Computed values

| compound | symmetry | case | method | remark | workfunction [eV] |
|---|---|---|---|---|---|
| Hf2ZnC | P63/mmc | (10-10) surface, 14.0 Å film | LDA | - | 3.59 |
| monoclinic wolframite-type copper tungstate(001) slab | - | film thickness 7.5 Å | PBEsol | not the ground state | 7.43 |
| Hf2NbCN2 | I4mm | (110) surface, 11.2 Å film | PBEsol | - | 2.89 |
| ZrPtGe(001) slab | Pnma, No. 62 | film thickness 15.3 Å | PBEsol | - | 4.09 |
| Ni₃Cu₂Ga(100) slab | Cmmm, No. 65 | film thickness 7.3 Å | HSEsol+SOC | - | 4.81 |
| BaSrPdAl(11-20) slab | R3m, No. 160 | film thickness 4.4 Å | v2-sregTM | - | 2.54 |
| HfTaCN(11-20) slab | P3m1, No. 156 | film thickness 7.7 Å | EV93 | - | 3.49 |
| Y6MnSn2 | - | (10-10) film, about 14 Å thick (on the ordered crystal's own axes), with Pb for the outermost Sn | HSE06 | - | 3.14 |
| Pd₅Au₄Bi(110) slab | P4/mmm, No. 123 | film thickness 4.7 Å | PBEsol | - | 5.05 |
| NiAu₅ | - | (100) slab, film thickness ca. 13 Å, Miller indices {100} referred to the underlying tetragonal lattice | HSEsol+SOC | doubtful | 5.20 |
| GdScGe | I4/mmm | (100) surface, 8.4 Å film | HSE06 | - | 3.40 |
| Rb₂TiF₅(010) slab | Immm, No. 71 | film thickness 9.5 Å | LDA | - | 2.46 |